compound; symmetry; case; method; remark; result
Na2TeI6; R-3; -; r2SCAN+D3(BJ); -; volume 38.5 A^3/atom
TeI4; P-1; neutral Vac_I (site 4 of 4), 30 atoms/cell; r2SCAN+D3(BJ); -; calculated HOMO-LUMO energy gap ΔEHL 0.512 eV
BaMn2Bi2; P21/m; -; DFT-r2SCAN; not the ground state; mean Ba–neighbor distance (6 nearest neighbors) 3.566 Å
Na2CN2; C2/m; (010) surface, 4.9 Å film; MACE-MPA-0 (machine-learned potential); -; E_surf 0.40 J/m²
Ba2Pd3AuSn4; P-4m2; neutral Vac_Sn (site 2 of 3), 30 atoms per supercell, pure elements as reference; PET-OMat-S (machine-learned potential); -; E_form 1.53 eV
CsRbPdH4; I-4m2; -; TASK; -; average electron effective mass 1.23 m₀
Nb6MoCr; I4/mmm; (100) slab, 11.3 Å slab; DFT-HSE06; doubtful: it includes the strain energy of another functional's geometry; E_surf 2.51 J/m²
PtPd3As; C2/m; -; DFT-HSE06; -; density of states within about 0.4 eV of the Fermi energy 0.322 states/eV per atom
HgZnSTe; I212121; neutral S_i, 32 atoms per supercell, pure elements as reference; r2SCAN+SOC; doubtful: it includes the strain energy of another functional's geometry; E_form 1.04 eV
SrPSe3; P21/c; (100) slab, 11.5 Å slab; HSE12; doubtful: it includes the strain energy of another functional's geometry; E_surf 0.20 J/m²
A15 Ta3Au; Pm-3n; Zr_Au, on 1 of 8 sublattice sites; GAM; -; density of states within about 0.4 eV of the Fermi energy 1.066 states/eV per atom
K4InBrCl4; Cm; -; r2SCAN+D3(BJ); -; hole conductivity effective mass (directional harmonic mean) 0.999 m₀
ordered AlP0.4As0.6; C2; (100) slab, 8.8 Å slab; DFT-r2SCAN; -; EA 4.62 eV
ZnTe; F-43m; Si substituting for Zn, 1 in 16; DFT-r2SCAN; -; energy of substitution 2.92 eV
Hg2InAlCl4; Cm; Pb_In, on 1 of 4 sublattice sites; DFT-HSE06; -; "calculated maximum bandgap in the neighbourhood of the Fermi energy 0.869 eV; calculated HOMO-LUMO energy gap ΔEHL 0.000 eV"
BaAg2GaGe; P4/nmm; neutral Vac_Ba, 30 atoms per supercell, pure elements as reference; PET-OMat-S (machine-learned potential); -; E_form 2.98 eV